DFT results

wurtzite AlN with Sc on 16.7% of the cation sites, (0001) film at -3% biaxial strain, one quasi-random Al40Sc8N48 cell
functional: DFT-LDA
remark: not checked against measurements
longitudinal sound speed along c at open circuit: 10.38 km/s

wurtzite Al0.67Sc0.33N co-doped with Zn (4.17% of cation sites) and Hf (4.17% of cation sites), cell and ions relaxed to zero stress, single Al28Sc16Hf2Zn2N48 SQS cell
functional: r²SCAN
longitudinal sound speed along c at open circuit: 8.06 km/s

wurtzite AlN co-doped with Sr (4.17% of cation sites) and Ti (4.17% of cation sites), cell and ions relaxed to zero stress, single Al44Sr2Ti2N48 SQS cell
functional: r²SCAN
longitudinal sound speed along c at open circuit: 10.28 km/s

wurtzite GaN with Sc on 8.33% of the cation sites, (0001) film at -2% biaxial strain, one quasi-random Ga44Sc4N48 cell
functional: DFT-LDA
remark: not checked against measurements
longitudinal sound speed along c at open circuit: 8.13 km/s

wurtzite AlN co-doped with Zn (16.7% of cation sites) and Si (16.7% of cation sites), (0001) film, equibiaxial strain -3%, one SQS realization, cell contents Al32Zn8Si8N48
functional: GGA-PBEsol
remark: not checked against measurements
longitudinal sound speed along c at open circuit: 10.64 km/s

wurtzite ZnO co-doped with Li (8.33% of cation sites) and Al (8.33% of cation sites), cell and ions relaxed to zero stress, single Zn40Li4Al4O48 SQS cell
functional: r²SCAN
remark: not checked against measurements
longitudinal sound speed along c at open circuit: 6.28 km/s

Al0.67Sc0.33N (wurtzite), Gd content 8.33% of cation sites, cell and ions relaxed to zero stress, single Al28Sc16Gd4N48 SQS cell
functional: DFT-LDA
longitudinal sound speed along c at open circuit: 7.74 km/s

wurtzite Al0.75Sc0.25N with Si on 6.25% of the cation sites and compensating vacancies on 2.08% of the cation sites, (0001) film at -1% biaxial strain, one quasi-random Al32Sc12Si3N48 cell
functional: GGA-PBEsol
remark: not checked against measurements
longitudinal sound speed along c at open circuit: 9.08 km/s